Within PBEsol, Co$_2$Pt (No. 164) (+1% biaxial strain in the (0001) plane) is found to have a mean in-plane stress, positive in tension of 4.890 GPa.
Within r2SCAN, Ru$_2$FeAl (No. 225) (+1.6% biaxial strain in the (110) plane) (remark: not the ground state) is found to have a mean in-plane stress, positive in tension of 6.958 GPa.